Formula	Space group	Method	Remark	Result
Ga4Pt3Y	P4/mmm	DFT (PBEsol)	without LO-TO splitting	top zone-centre optical mode 209 cm⁻¹
SnPb3Se3Te	R3m	mBEEF	doubtful	harmonic mean of the directional hole effective masses 0.471 mₑ